Computed values

Crystal  Space group  Case  Functional  Remark  Result  lab value
orthorhombic AlLa3Te6(021) slab  Cmc21  -  r2SCAN+rVV10  -  surface formation energy 0.51 J/m2  -
tetragonal Pd6MnNb  P4/mmm  -  r2SCAN meta-GGA  -  incompressibility 183 GPa  -
ScNiBC  P4/nmm  -  DFT (PBEsol)  -  enthalpy of formation -0.59 eV/atom  -
cubic InAuZr  F-43m  -  r2SCAN meta-GGA  -  ρ 9.90 g/cm^3; signed distance to the hull of all other phases (positive above) -75 meV atom⁻¹; E_coh per atom 4.45 eV/atom  -
monoclinic Bi2OS2  C2/m  -  r2SCAN+rVV10  -  incompressibility 32 GPa  -
monoclinic Li5PSe4Cl2  Cm  -  rev-vdW-DF2  -  calculated VBM–CBM gap 2.02 eV  -
orthorhombic CdMgO2  Pna21  temperature: 900, bands: hse06, carriers: electrons, doping: 19  AMSET without the carriers' screening of phonons (r2SCAN's bands fitted to HSE06's, with spin-orbit coupling)  -  S (AMSET, ne = 10¹⁹ cm⁻³, T = 900 K) -285 μV K⁻¹; maximum n-type power factor at 900 K (AMSET) 2.9 μW/(cm K²); maximum n-type power factor along the best axis at 900 K (AMSET) 3.0 μW/(cm K²); AMSET n-type PF_best/PF_worst at 900 K and the optimal doping for the best axis 1.0; maximum figure of merit zT under electron doping at 900 K using an assumed lattice thermal conductivity 0.21  -
orthorhombic MgPbF4  Cmc21  -  PBE0  -  cell volume per atom 13.8 Å3/atom  -
cubic PdFe2  Fd-3m  -  r2SCAN meta-GGA  -  ρ 9.25 g/cm^3; signed distance to the hull of all other phases (positive above) 73 meV atom⁻¹; E_coh per atom 4.49 eV/atom; N(EF) 0.48 per eV per atom  -
triclinic K2Te3O7(001) slab  P-1  -  r2SCAN meta-GGA  -  surface formation energy 0.22 J/m2  -
monoclinic Ta5ZrC6  C2/m  -  r2SCAN meta-GGA  -  cell volume per atom 11.4 Å3/atom  -
tetragonal AlMg2AgTe4  I-42m  -  r2SCAN+rVV10  -  calculated Kane parameter Ep for the transition across the lowest direct bandgap 3.35 eV  -
rhombohedral ScBiSe2  R-3m  -  r2SCAN+rVV10  -  ρ 6.27 g/cm^3; signed distance to the hull of all other phases (positive above) 95 meV atom⁻¹; E_coh per atom 4.26 eV/atom; N(EF) 0.15 per eV per atom  -
monoclinic PZT 40/60  Cm  -  r2SCAN meta-GGA  -  enthalpy of formation -2.60 eV/atom  -
Lu2(CN2)3  R-3c  -  r2SCAN meta-GGA  -  r2SCAN phonon thermal conductivity in the a direction at 300 K from Boltzmann transport theory 2.75 W m-1 K-1; κL along b at 300 K (r2SCAN, phonon BTE) 2.75 W m-1 K-1; lattice thermal conductivity along the c axis at 300 K (BTE, r2SCAN) 4.68 W m-1 K-1; mean free path above which phonons carry half of the heat at 300 K (Boltzmann transport, r²SCAN) 17.5 nm; average LTC at 300 K excluding isotope scattering, from r2SCAN Boltzmann transport calculations 3.39 W m-1 K-1; four-phonon (4ph) share of scattering among the phonons responsible for heat transport at 300 K from the Peierls–Boltzmann equation in r2SCAN 38.0 %  -
cubic Al3InP4  P-43m  -  a calculation of effective masses (r2SCAN on HSE06's structure, without spin-orbit coupling)  -  vertical energy spacing from the valence band edge to the next band below 0.00 eV  -
rhombohedral ZnHgO2  R-3m  -  r2SCAN meta-GGA  -  net magnetic moment μ 0.00 μ_B/atom  -
trigonal Bi2Au6Ca  P3m1  -  r2SCAN+rVV10  with spin-orbit coupling  signed distance to the hull of all other phases (positive above) 31 meV atom⁻¹  -
tetragonal CaB2C2  I4/mcm  -  an NMR calculation (GIPAW in r2SCAN-L)  -  Ω(¹³C) 204.9 ppm  -
YRuO4  P21/c  -  HSE06 hybrid DFT  -  calculated VBM–CBM gap 1.89 eV  -
trigonal AlGa7N8(21-30) slab  P3m1  -  r2SCAN meta-GGA  -  surface formation energy 2.02 J/m2  -
orthorhombic AlPtY  Pnma  -  r2SCAN meta-GGA  -  enthalpy of formation -1.24 eV/atom  -
orthorhombic Sn2CoLa6  Amm2  -  r2SCAN meta-GGA  -  enthalpy of formation -0.49 eV/atom  -
monoclinic BYF(130) slab  C2/m  -  r2SCAN meta-GGA  -  surface formation energy 0.64 J/m2  -
tetragonal ZnY4Se3(001) slab  I4/mmm  -  r2SCAN meta-GGA  -  surface formation energy 0.71 J/m2  -
tetragonal barium trisulfide  P-421m  -  G0W0@r2SCAN, with spin-orbit coupling where it matters, at 300 K  -  p-type DOS effective mass md* at the G₀W₀ level 1.64 m_0  -
tetragonal BeAg2SiSe4  I-4  -  HSE06 hybrid DFT  without LO-TO splitting  highest optical phonon frequency at Γ 475 cm⁻¹  -
Mg2Cd3Se5  Cmc21  -  r2SCAN meta-GGA  without LO-TO splitting  highest optical phonon frequency at Γ 294 cm⁻¹  -
Zr6FeGa2  P-62m  -  DFT (PBEsol)  -  cell volume per atom 19.1 Å3/atom  -
trigonal Al2Cu4Li3  P-3m1  -  r2SCAN meta-GGA  -  cell volume per atom 12.7 Å3/atom  -
hexagonal vanadium monosulfide  P63/mmc  -  r2SCAN meta-GGA  -  ρ 4.39 g/cm^3; signed distance to the hull of all other phases (positive above) -103 meV atom⁻¹; E_coh per atom 5.12 eV/atom  density 4.89 g/cm³ (hexagonal, theoretical density)
tetragonal CoSmSi  P4/nmm  -  r2SCAN meta-GGA  4f moments left out  maximum on-site magnetic moment 0.90 Bohr magnetons; magnetization 0.00 T; absolute value of the spin polarization at EF 0.00 %; energy of the lowest non-ferromagnetic order relative to the ferromagnetic state -13 meV per magnetic atom  -